Calculated properties

Task: estimate the r2SCAN+SOC result for Hf6CuZn5 (space group Immm) (remark: doubtful: it includes the strain energy of another functional's geometry).
Answer: ΔE_f -0.20 eV/atom